First-principles data

- pristine TiN (100) facet, surface Ti atom (bonded to 5 N, and to O of the adsorbate; 0.1 Å below the adsorbate-free surface's top heavy atom) beside intact adsorbed H2O, adsorption density 0.86 nm⁻²: RPBE ΔSCF on r2SCAN+rVV10 geometries (remark: its lab check passed, but had no case like this; its calibration, in a metal, may not carry over) Ti 2p3/2 core-level binding energy relative to E_F (calibrated against one experimental peak) 454.86 eV